| Compound | Space group | System | Method | Remark | Principal ⁹¹Zr hyperfine value (smallest in size) [MHz] | Principal ⁹¹Zr hyperfine value (middle in size) [MHz] | Principal ⁹¹Zr hyperfine value (largest in size) [MHz] |
|---|---|---|---|---|---|---|---|
| monoclinic zirconia | - | substitutional Cr impurity at the Zr site, charge -1, spin 3/2, about C1 symmetry, nucleus: Zr with 7 O at 2.05 to 2.27 Å, 3.12 Å from the atom with the most spin | DFT-HSE06 | hardly checked against measurements for such a metal; the isotropic part is numerically unsure by about 3 MHz; the isotropic part lacks core polarization | -3.33 | -3.71 | -4.69 |
| HfZrO4 | Pc | Al on Hf's site next to Y on Hf's site, polar orthorhombic phase, Hf and Zr in alternate (001) planes, charge -1, spin 1/2, about C1 symmetry, nucleus: Zr with 7 O at 2.06 to 2.33 Å, 3.62 Å from the atom with the most spin | DFT-HSE06 | this charge is never the stable one; the isotropic part is numerically unsure by about 3 MHz; the isotropic part lacks core polarization | 1.43 | 2.63 | 2.85 |
| zinc-blende GaAs | F-43m | Zr on Ga's site, charge 0, spin 1/2, about D2 symmetry, nucleus: Zr with 4 As at 2.61 Å, part of the defect and with the most spin | DFT-HSE06 | hardly checked against measurements for such a metal; much of the isotropic part may be the PAW potential's error; the isotropic part is numerically unsure by about 3 MHz; the orbital term is left out, and may be large; the isotropic part lacks core polarization | 30.1 | 41.8 | 85.8 |
| aluminum nitride | - | defect pair of a substitutional Ca impurity at the Al site and a substitutional Zr impurity at the Al site, charge +1, spin 1/2, about C1 symmetry, nucleus: Zr with 4 N at 1.99 to 2.07 Å, part of the defect, 4.73 Å from the atom with the most spin | DFT-HSE06 | the isotropic part is numerically unsure by about 3 MHz; the isotropic part lacks core polarization | -0.06 | 0.07 | 0.17 |